First-principles data

Q: What does r2SCAN-D4//ωB97X-D3(BJ) give for the reaction of SiBr2Cl2 with HCl to form SiBrCl3 and HBr in the gas phase?
A: The reaction enthalpy at 298 K is -7.6 kJ/mol.